Compound; Symmetry; Functional; Surface energy [J/m²]
Zr3SiO (010) surface; Cmcm, No. 63; r²SCAN; 1.63